DFT results

According to PBEsol on r²SCAN geometries, the model's only Zr atom bonded to five O in the amorphous ZrO2 in a stack of amorphous ZrO2 between TiN(001) electrodes (remark: atoms' shifts narrowly missed their lab check; one small model of the interface; the stack has a lower, rebuilt form; the shift's zero is unsure by a few tenths of an eV) has an initial-state Zr 3d binding-energy shift (relative to the mean line 3 to 5.5 Å from the metal in the amorphous ZrO2) of 0.07 eV.